1. K2ZnZrSe3S [Cm]: r2SCAN meta-GGA electronic permittivity by r2SCAN 6.01
2. RbNa2Tl2In2I7 [I4/mmm]: r2SCAN meta-GGA shear modulus 5 GPa, Young's modulus 14 GPa
3. CsTaMoSe2S2 [Pmm2]: HSE06 hybrid DFT theoretical least direct gap 1.84 eV, theoretical band gap with spin-orbit coupling 1.66 eV
4. InTaS2 [P-6m2]: r²SCAN+rVV10 magnetic moment 0.0 μB per atom
5. PbHfS3 [Pnma]: HSE06 hybrid DFT theoretical band gap 2.2 eV
6. Cr3BO6 [Pnma]: HSE06 hybrid DFT theoretical least direct gap 4.26 eV
7. Al4GeO8 [F-43m]: r2SCAN meta-GGA bulk modulus 167 GPa
8. Ni9Au2O13 [Pm], (001) surface, slab: large: r2SCAN meta-GGA adsorption energy of H2O by r2SCAN -1.37 eV, adsorption energy of NH3 by r2SCAN -1.53 eV, adsorption energy of H2O less that of NH3 by r2SCAN 0.16 eV
9. NbFeAl2 [Pbam]: r2SCAN meta-GGA formation energy -0.3 eV per atom
10. BaCu2Si2 [I4/mmm]: r2SCAN meta-GGA density 5.65 g/cm³, energy above competing phases 94 meV/atom, cohesive energy 4.09 eV/atom, states at Fermi level 0.39 per eV per atom
11. Ta3Ga2Si4 [Fddd]: r2SCAN meta-GGA bulk modulus 182 GPa
12. strontium monogermanide (SrGe) [P212121], temperature: 300: r2SCAN meta-GGA lattice thermal conductivity in its best direction at 300 K by the Boltzmann equation in r2SCAN 2.01 W/(m K), mean lattice thermal conductivity with one isotope of each element at 300 K by the Boltzmann equation in r2SCAN 1.65 W/(m K), share of the heat-carrying phonons' scattering that is by four-phonon collisions at 300 K by the Boltzmann equation in r2SCAN 6.1 %, free path beyond which half of the heat is carried at 300 K by the Boltzmann equation in r2SCAN 18.9 nm, lattice thermal conductivity along a at 300 K by the Boltzmann equation in r2SCAN 1.14 W/(m K), lattice thermal conductivity along b at 300 K by the Boltzmann equation in r2SCAN 2.01 W/(m K)
13. Cd16Zn16OTe31 [Cmm2]: r2SCAN meta-GGA magnetic moment 0.0 μB per atom
14. Ti8Fe8Co15 [F-43m]: r2SCAN meta-GGA bulk modulus 170 GPa
15. Ba5SiB2N6 [Imm2], (011) surface: r²SCAN+rVV10 (remark: may be polar) surface energy 0.7 J/m²
16. NaGaO2 [Fd-3m]: r²SCAN+rVV10 formation energy -2.1 eV per atom
17. Ti2BeN [Cmcm], (001) surface: DFT (PBEsol) surface energy 2.1 J/m²
18. Sn5O6 [P21/c]: r²SCAN+rVV10 shear modulus 29 GPa, Young's modulus 67 GPa
19. CsCuCl2 [I4/mcm]: derived from HSE06, and from the study of self-trapping (r²SCAN, with the carrier's self-interaction removed), with any spin-orbit correction theoretical band gap, with any spin-orbit shift, less the depth of the self-trapped hole's level 2.83 eV
20. TlPr4Te3 [I4/mmm]: r²SCAN+rVV10 (remark: 4f moments left out) magnetic moment 0.0 μB per atom
21. Zr3H5 [C2/m]: r2SCAN meta-GGA formation energy -0.6 eV per atom
22. sodium orthotantalate (Na3TaO4) [C2/m]: r2SCAN meta-GGA bulk modulus 76 GPa
23. GaSi6P [R3m]: r2SCAN meta-GGA bulk modulus 91 GPa
24. Cu4Mg4NiO9 [Cm], (801) surface: r2SCAN meta-GGA (remark: may be polar) surface energy 1.1 J/m²